Calculated properties

With r²SCAN, we obtain for the (110) facet of tetragonal CaSc4Zn5 in P4/mmm, No. 123 (film thickness 9.5 Å) a work function Φ of 3.68 eV.

Calculations on LiNbSO in C2/m with MACE-MPA-0+D3(BJ) (machine-learned potential) yield a GH of 56.94 GPa, a polycrystalline Young's modulus (Hill) of 146.6 GPa, a maximum zone-centre vibrational frequency of the computational cell of 653.4 1/cm, a Poisson's ratio νH in the Hill approximation of 0.288, a polycrystalline P-wave velocity of 6.317 km s⁻¹ and a vt (polycrystal) of 3.449 km s⁻¹.